Fe$_6$Ge$_4$Si$_2$Ti (P6/mmm), +3% axial strain in the [1$\bar{1}$00] direction by PET-OMat-S (machine-learned potential) -> V/N 13.0 Å^3/atom
CdSe$_3$Sn$_3$Te$_3$Zn$_2$ (P31m) by PBEsol -> V/N 28.7 Å^3/atom
AuEu (Cmcm), (001) biaxial strain, ε = -0.8% by PBEsol -> V/N 25.5 Å^3/atom
Pd$_3$V$_2$ (I4/mmm) by PBEsol -> V/N 13.8 Å^3/atom
RuSn8 (P-62m) by PBEsol -> V/N 24.8 Å^3/atom
IrLa$_4$PdSn$_8$ (Cm) by r²SCAN -> V/N 27.3 Å^3/atom
GaMoTi$_4$ (P4/mcc) by MACE-MPA-0 (machine-learned potential) -> V/N 17.1 Å^3/atom
AgLiP$_2$Sr$_2$ (Pmm2) by PET-MAD-S 1.6 (machine-learned potential) -> V/N 23.0 Å^3/atom